Simulation summary

Crystal	Space group	Functional	Remark	Energy of mixing from PbGaF5 and GeGaF5 in the C2/c structure [meV/atom]
PbGeGa2F10	C2, no. 5	PBEsol	doubtful: the cell and its end members may not have kept one structure	12.04